- amorphous HfO2 with 6.7 OH per nm², reaction [C6H13S]* + HfCl4 → Cl* + [C6H13S]HfCl3 at a full inhibitor layer of hexanethiol (bound by HexSH + OH* → C6H13S* + H2O; 4.2 per nm²), 1.19 nm² cell: r2SCAN+rVV10 (remark: not checked against measurements; from a constrained structure, not a true saddle; one patch of a glass that a learned potential made; the top may be a constrained point on the way into the layer) energy of the transition state with respect to the separated reactants 0.22 eV